DFT results

ordered NaMo3Se1.5S1.5 [P-3] by r²SCAN+rVV10 → mean atomic volume 19.8 Å³ per atom
SrSiB2O6 [R-3] by r²SCAN+rVV10 → mean atomic volume 10.1 Å³ per atom
SbSiTe3 [R-3] by r²SCAN+D4 → magnetic moment 0.00 μB/atom
LiSiB6(010) [Imma] by DFT-r2SCAN → γ_surf 1.95 J/m²
WZn3O6 [Pa-3] by DFT-r2SCAN → mean atomic volume 12.1 Å³ per atom
AgAc3S2 [Cmcm] by r²SCAN+rVV10 → bulk modulus 65 GPa
Ta3Li2N4 [P63/mmc] by DFT-r2SCAN → shear modulus 170 GPa, Young's modulus of elasticity 399 GPa
VMgSrO5 [P212121] by r²SCAN+U (remark: the magnetic order is undecided) → maximum local magnetic moment 0.77 Bohr magnetons, saturation magnetisation μ_0M_s 0.11 T, magnetic energy difference ΔE = E_other − EFM (lowest-energy other order) 0.0 meV per magnetic atom